DFT results

Formula  Symmetry  Case  Method  m_e* [m0]
GaHgCsF6  P312, #149  +1.5% shear, axes [11-20] and [1-100]  GGA-PBEsol  0.73
PH4Br  P4/nmm, #129  -  r2SCAN+D3(BJ)  0.46